- Co3Ir4 in I4/mmm: PBEsol spin polarization near the Fermi level -12.68 %, maximum atom-resolved spin moment 1.482 μB
- Ru2Hf2C3 in C2/m: PET-OMat-S (machine-learned potential) G_Hill 116.5 GPa, Hill-averaged Young's modulus 292.4 GPa, Poisson's ratio (Voigt–Reuss–Hill average) 0.255, polycrystalline P-wave velocity 5.612 km/s, isotropic aggregate VS 3.219 km/s, elastic-constant Debye temperature TD 458.0 K
- NaLiNb2S4 in P-3m1: HSE06 calculated direct gap Eg,dir 1.928 eV, harmonic mean of the directional hole effective masses 0.554 m₀, G_Hill 58.95 GPa, Hill-averaged Young's modulus 144.3 GPa, elastic modulus C11 196.6 GPa, elastic modulus C12 54.43 GPa
- Pb3STeSe in C2/m, ε_biax = +2.4% in the (100) plane: LDA calculated direct gap Eg,dir 0.462 eV
- Sn4SO7 in R3, strained +4.5% in shear between [0001] and [1-100]: PET-OMat-S+D3(BJ) (machine-learned potential) strain energy per atom 6.030 meV per atom, stress in shear 3.419 GPa
- Cr3Fe3Ge2 in R32: r²SCAN (remark: doubtful: it includes the strain energy of another functional's geometry) formation energy 0.25 eV atom⁻¹
- Ga2As2Se3Te3 in P2/m, under uniaxial strain of -1% in the [010] direction: r²SCAN+SOC DOS within ~0.2 eV of EF 0.378 states/eV per atom
- GeSiO4 in Fdd2: HSE06 calculated band gap Eg 6.44 eV
- Mg4RhPd2Ag in R-3m: r²SCAN reflectance (589 nm) 65.17 %, real part of the complex refractive index at 589 nm 1.635, Im(ñ) at 589 nm 3.439, Im(ñ) at 193 nm 1.257
- Al4PAsSb2 in I-42m: r²SCANh calculated direct gap Eg,dir 1.774 eV
- TiNi5 in Cmmm, +0.75% biaxial strain in the (001) plane: r²SCAN unit-cell parameter a 3.556 Å, unit-cell edge length b 10.64 Å, c-axis length 3.529 Å, crystallographic density Dx 8.486 g/cc, mean nearest-neighbor separation 2.478 Å, minimum first-shell distance around Ti 2.505 Å
- Sn3Mg2Se2Te3 in Immm, ε_biax = -0.75% in the (001) plane: HSE06 average volume per atom 27.6 Å3/atom